DFT-PBEsol predicts that the (101) surface of γ-ZrH (space group P42/mmc) (5.4 Å film) (remark: doubtful: it includes the strain energy of another functional's geometry) has a γ_surf of 1.72 J m-2.